crystal; space group; case; method; remark; result
HfGeZrTiO8; C2; neutral O vacancy (next to 1 Ge), 24-atom cell, from the pure elements; MACE-MPA-0 (machine-learned potential); -; E_form 3.98 eV
ordered In0.5Ga0.5S0.75Se0.25; P3m1, trigonal; neutral Ga on the In site (GaIn) (next to 1 In and 3 Se), under +1.5% of biaxial strain in the (0001) plane, 32-atom cell, from the pure elements; PBE+D4; doubtful: it includes the strain energy of another functional's geometry; E_form -0.24 eV
rock-salt SrTe; Fm-3m, cubic; substitutional I impurity at the Te site (ITe), 1 in 16; PBE; doubtful; "M_tot per cell 0.134 Bohr magnetons; max. atomic spin moment m_s 0.004 Bohr magnetons"
Cd2HgS2Te; P3m1, trigonal; -; Stillinger-Weber (force field); -; atomic volume 27.5 A^3/atom
AgBiAsCl; R3m, rhombohedral; 2D sheet, 4 layers; PBE+D3(BJ); doubtful; work function Φ 3.67 eV
CdAl2Te4; I41/amd, tetragonal; substitutional Ga impurity at the Cd site (GaCd), 1 in 4; LDA; doubtful; "M_tot per cell 0.000 Bohr magnetons; max. atomic spin moment m_s 0.000 Bohr magnetons"
HfCoNiSi2; I-4m2; As substituting for Si, 1 in 10; PBEsol; -; substitutional energy 0.68 eV
ordered Sn0.25Ge0.75O; -; 2D sheet; HSE06; -; calculated band gap E_g 3.27 eV
ilmenite-type MgSnO3; -; (11-20) facet, 10.6 Å film; rigid-ion Morse (force field); -; surface energy 1.93 J/m²
NbIr3; Pm-3m, cubic; (111) facet, 9.1 Å film; PBE; -; "mean nearest-neighbour (NN) spacing 2.665 angstrom; extent of the slab's atomic coordinates along the surface normal 6.680 angstrom; closest atom–atom distance 2.628 angstrom"
ordered Hf0.75Zr0.25S2; P2/m, monoclinic; -; PBE+D3(BJ); -; mean layer spacing 5.748 angstrom
GaSb; -; (110) surface slab, about 9 Å thick; r2SCAN; -; calculated band gap E_g 0.70 eV